The band of the bend of OH bonded to three Al (the higher in wavenumber of 2 such; 7 modes per cell) on chlorinated α-Al2O3(0001), with 5.1 terminal Cl and 5.1 bridging OH per nm² (1.4 nm² surface cell) was studied in r2SCAN+rVV10 (remark: not checked against measurements), where its infrared intensity (per cell, field normal to the surface) equals 140 km/mol.
Within PBEsol, Mn-doped antipolar orthorhombic Pbca Hf0.5Zr0.5O2 with 3.12% Mn on the cation sites and 1.56% charge-compensating O vacancies on the O sites (fully relaxed, single Zr16Hf15MnO63 SQS) (remark: not checked against measurements) is found to have a calculated band gap (counting any defect levels) of 1.63 eV.
A Cl atom occupying a N lattice site in monoclinic Al7BN8 (space group Cm, no. 8) (ordered alloy, Wyckoff position 2a, neighbors: 1 B + 3 Al, mean distance 1.83 Å, elemental reservoirs) was studied in r2SCAN with HSE06 band edges (remark: a lower state may be missing; not checked against measurements), where its formation energy with Fermi level in mid gap equals 2.67 eV and its most stable charge with Fermi level in mid gap equals 2 e.
A surface Zr atom (bonded to 6 O, and to N of the adsorbate; 1.5 Å below the adsorbate-free surface's top heavy atom) beside intact adsorbed SiMe2(NMe2)2 on (-111)-oriented monoclinic ZrO2 after surface hydroxylation (4.5 × 10¹⁴ OH/cm² in bridging sites) (adsorbed at an areal density of 0.75/nm²) was studied in r2SCAN ΔSCF on r2SCAN+rVV10 geometries (remark: its lab check passed, but had no case like this; a bond of the surface opens; less sure for a transition metal in a compound), where its core-level Zr 3d5/2 binding-energy shift (relative to the substrate's own line) equals -0.15 eV, its initial-state part of the Zr 3d5/2 shift (relative to the substrate's own line) equals -0.19 eV and its final-state (screening) part of the Zr 3d5/2 shift (relative to the substrate's own line) equals 0.04 eV.